r2SCAN gives a Ge dangling bond with two Ge and one Si back-bond near the SiO<sub>2</sub>/Si<sub>0.25</sub>Ge<sub>0.75</sub>(001) interface, the Si<sub>0.25</sub>Ge<sub>0.75</sub> relaxed (Si<sub>0.25</sub>Ge<sub>0.75</sub> side of interface 2, d = 0.5 Å) (remark: one site in one model; one charge is only metastable; the same calculation in HSE06 failed its lab check on Si and SiC) a Fermi level position above the Si<sub>0.25</sub>Ge<sub>0.75</sub> VBM where the stable charge state changes between +1 and 0 of -0.72 eV and a Fermi level position above the Si<sub>0.25</sub>Ge<sub>0.75</sub> VBM where the stable charge state changes between 0 and -1 of -0.20 eV.